Simulation summary

dissociation of adsorbed cyclo[C(CC)CHCHCHCHCH] into cyclo[C(CC)CCHCHCHCH]* and H* on Ru(10-15) was studied in r2SCAN+rVV10//rev-vdW-DF2 (remark: the same calculation in rev-vdW-DF2 missed its lab check), where its intrinsic activation energy of the surface step, from the adsorbed reactant equals 0.71 eV.

BO* → B* + O* on Mo(321) was studied in RPBE//rev-vdW-DF2, where its intrinsic activation energy of the surface step, from the adsorbed reactant equals 0.82 eV.